Computed values

MS2 predicts that GeTiO₃ (Amm2) has an average electron effective mass of 1.06 m_e.